Computed values

At the r²SCAN+rVV10//rev-vdW-DF2 level, the reaction CH* → C* + H* on Si-terminated CoSi2(111) (remark: not checked against measurements; the surface itself rearranges) shows a ΔrE for separately adsorbed species of 0.60 eV. At the transition-state theory on HSE06-D3(BJ)//r²SCAN+rVV10 level, the reaction [C5H7O2]* + RuCpEt(CO)2 → [C5H7O2]Ru(C5H5)Et(CO)* + CO (RuCpEt(CO)2 = dicarbonyl(cyclopentadienyl)(ethyl)ruthenium) at a full inhibitor layer of acetylacetone (enol) (bound by Hacac + NH2* → C5H7O2* + NH3; 3.4 per nm²) on amorphous Si3N4 surface with 4.3 NH2 nm⁻² and 4.3 NH nm⁻² (1.16 nm² cell, gas at 10 Pa) (remark: not checked against measurements; an unconfirmed saddle; its edge-sharing tetrahedra may be unusually reactive; one patch of a glass that a learned potential made; the slab has a lower form; with estimated vibrations) shows an Arrhenius activation energy at 250 °C, relative to the adsorbed state of 2.38 eV, a log10 of the first-order rate constant for reaction of the adsorbed species, in s⁻¹, at 250 °C of -11.6, a log10 of the reverse rate constant in s⁻¹ at 250 °C of 6.9 and a log10 of the probability of reaction per gas-surface collision at 250 °C of -24.3.